Calculated properties

Crystal, Space group, Case, Theory, Remark, Result
sinoite (Si2N2O), -, "Ni incorporated on the Si sublattice, charge -2, spin 1, about C1 symmetry, nucleus: Si with 1 O at 1.64 Å and 3 N at 1.65 to 1.76 Å, 3.16 Å from the atom with the most spin", HSE06, -, net spin on the atom (in its Voronoi cell) 0.005 electrons; net p spin on the atom (in its PAW sphere) 0.001 electrons; net d spin on the atom (in its PAW sphere) 0.002 electrons
zinc-blende GaP, F-43m, "O on P's site next to Si on Ga's site, charge -1, spin 1/2, about C1 symmetry, nucleus: Si with 1 O at 1.60 Å and 3 P at 2.26 to 2.36 Å, part of the defect, 3.74 Å from the atom with the most spin", HSE06, this charge is never the stable one, net spin on the atom (in its Voronoi cell) 0.005 electrons; net d spin on the atom (in its PAW sphere) 0.001 electrons
α-Al2O3, "R-3c, #167", "defect pair of C incorporated on the O sublattice and Ga incorporated on the Al sublattice, charge +3, spin 1/2, about C1 symmetry, nucleus: C with 2 O at 1.40 to 1.42 Å, 1 Ga at 2.12 Å and 1 Al at 2.16 Å, part of the defect and with the most spin", r²SCAN on HSE06 geometries, -, net spin on the atom (in its Voronoi cell) 0.584 electrons
monoclinic HfO2, P21/c, "Te on O's site, charge -1, spin 1/2, on the O site with 3 Hf at a mean 2.08 Å, about C1 symmetry, nucleus: Hf with 7 O at 2.05 to 2.24 Å, 3.45 Å from the atom with the most spin", HSE06, -, net spin on the atom (in its Voronoi cell) 0.011 electrons; net d spin on the atom (in its PAW sphere) 0.010 electrons
3C-SiC, "F-43m, #216", "Rh incorporated on the Si sublattice, 3C polytype, charge -1, spin 1, about Cs symmetry, nucleus: Rh with 4 C at 2.02 Å, part of the defect and with the most spin", HSE06, the ground state is unsure, net spin on the atom (in its Voronoi cell) 0.644 electrons; net s spin on the atom (in its PAW sphere) 0.001 electrons; net p spin on the atom (in its PAW sphere) 0.079 electrons; net d spin on the atom (in its PAW sphere) 0.452 electrons
zincblende SiGe, "F-43m, #216", "defect pair of Ga incorporated on the Si sublattice and Ga incorporated on the Si sublattice, an ordered alloy, charge -1, spin 1/2, about C2v symmetry, nucleus: Si with 4 Ge at 2.39 to 2.41 Å, 4.58 Å from the atom with the most spin, mean of 4 alike", r²SCAN on HSE06 geometries, the cell is far too small for this state, net spin on the atom (in its Voronoi cell) 0.004 electrons
Hf1 O4 Zr1, "Pc, #7", "Cr incorporated on the Hf sublattice, polar orthorhombic phase, Hf and Zr in alternate (001) planes, charge +1, spin 1/2, about C1 symmetry, nucleus: Cr with 6 O at 1.61 to 2.13 Å, part of the defect and with the most spin", DD-PBE0 on HSE06 geometries, may be spin-contaminated, net spin on the atom (in its Voronoi cell) 1.170 electrons
ZrSiO4, I41/amd, "N on O's site next to a vacancy of O, charge 0, spin 1/2, about Cs symmetry, nucleus: Si with 2 O at 1.63 Å and 1 N at 1.64 Å, with the most spin", HSE06, this charge is never the stable one, net spin on the atom (in its Voronoi cell) 0.452 electrons; net s spin on the atom (in its PAW sphere) 0.031 electrons; net p spin on the atom (in its PAW sphere) 0.097 electrons; net d spin on the atom (in its PAW sphere) 0.025 electrons
Ga1 N1, -, "defect pair of Fe incorporated on the Ga sublattice and Mg incorporated on the Ga sublattice, charge -1, spin 5/2, about Cs symmetry, nucleus: Mg with 4 N at 2.03 to 2.05 Å, part of the defect, 3.16 Å from the atom with the most spin", r²SCAN on HSE06 geometries, -, net spin on the atom (in its Voronoi cell) 0.010 electrons
Si, -, "defect pair of a N substitutional and a Se substitutional, charge 0, spin 1/2, about C3v symmetry, nucleus: Si with 4 Si at 2.35 to 2.41 Å, 5.91 Å from the atom with the most spin, mean of 6 alike", HSE06, the cell is far too small for this state; sensitive to the k-mesh, net spin on the atom (in its Voronoi cell) 0.007 electrons; net s spin on the atom (in its PAW sphere) 0.002 electrons; net p spin on the atom (in its PAW sphere) 0.001 electrons
wurtzite AlN, P63mc, "Sc on Al's site next to a vacancy of Al, charge 0, spin 3/2, about Cs symmetry, nucleus: Sc with 4 N at 2.00 to 2.11 Å, part of the defect, 4.44 Å from the atom with the most spin", PBEsol on HSE06 geometries, -, net spin on the atom (in its Voronoi cell) 0.005 electrons
Ge, -, "Fe interstitial defect, at the measured lattice, charge +1, spin 3/2, about C3v symmetry, nucleus: Ge with 4 Ge at 2.45 to 2.53 Å and 1 Fe at 2.79 Å, 2.79 Å from the atom with the most spin, mean of 3 alike", DD-PBE0 on HSE06 geometries, -, net spin on the atom (in its Voronoi cell) 0.013 electrons
β-Ga2O3, C2/m, "Fe on Ga's site, charge -1, spin 2, on the Ga site with 6 O at a mean 2.00 Å, about Cs symmetry, nucleus: Fe with 6 O at 2.01 to 2.22 Å, part of the defect and with the most spin", DD-PBE0 on HSE06 geometries, -, net spin on the atom (in its Voronoi cell) 3.705 electrons
cubic Y2O3, -, "defect pair of Al incorporated on the Y sublattice and Ca incorporated on the Y sublattice, charge 0, spin 1/2, on the Y site with 6 O at a mean 2.28 Å and the Y site with 6 O at a mean 2.28 Å, about C1 symmetry, nucleus: Y with 6 O at 2.24 to 2.35 Å, 5.0 Å from the atom with the most spin", HSE06, "a lower, rearranged state exists", net spin on the atom (in its Voronoi cell) 0.001 electrons; net p spin on the atom (in its PAW sphere) 0.002 electrons; net d spin on the atom (in its PAW sphere) 0.001 electrons
As1 Ga1, -, "defect pair of a Ga-on-As antisite and a Ga-on-As antisite, charge 0, spin 1, about Cs symmetry, nucleus: Ga with 3 As at 2.44 to 2.45 Å and 1 Ga at 2.57 Å, 2.57 Å from the atom with the most spin, mean of 2 alike", PBEsol on HSE06 geometries, the ground state is unsure; not a gapped ground state in this method, net spin on the atom (in its Voronoi cell) 0.173 electrons
In1 P1, -, "Ga incorporated on the P sublattice, charge 0, spin 1, about C3v symmetry, nucleus: In with 4 P at 2.56 Å, 6.46 Å from the atom with the most spin, mean of 6 alike", PBEsol on HSE06 geometries, the ground state is unsure, net spin on the atom (in its Voronoi cell) 0.014 electrons